We ran PBEsol+D3(BJ) on Ba3CaO4 (space group Pm-3m) (remark: doubtful: it includes the strain energy of another functional's geometry) and found that its energy relative to the composition-weighted average of BaO and CaO in their Fm-3m forms is 133.8 meV/atom.